Simulation summary

- KO2 (Immm): DFT-r2SCAN (remark: the magnetic order is undecided) largest atomic moment 0.32 μB, magnetisation 0.23 T, lead of parallel spins over the best other order 3 meV per magnetic atom
- Pr6GeN4 (No. 63): DFT-r2SCAN (remark: 4f moments left out; the magnetic order is undecided) largest atomic moment 0.12 μB, magnetisation 0.05 T, size of the spin polarisation at Fermi level 16 %
- CoNi12Ge3 (P4/mmm): DFT-r2SCAN (remark: the magnetic order is undecided) largest atomic moment 2.14 μB, magnetisation 0.37 T, size of the spin polarisation at Fermi level 62 %, lead of parallel spins over the best other order 1 meV per magnetic atom
- In5RhCe (No. 123): DFT-r2SCAN largest atomic moment 0.96 μB, magnetisation 0.00 T, size of the spin polarisation at Fermi level 0.00 %, lead of parallel spins over the best other order -12 meV per magnetic atom; vs measured: ordered moment 0.8 μB (for Ce, incommensurate helix, moments in a-b plane)